HSE06 hybrid DFT gives BaTm2O4 (No. 174) (remark: 4f levels left out) a calculated lowest direct bandgap of 4.11 eV and a calculated E_g^SOC of 3.99 eV.

DFT (PBEsol) predicts that Bi2MgO4 (No. 130) has a volume of 14.2 Å^3/atom.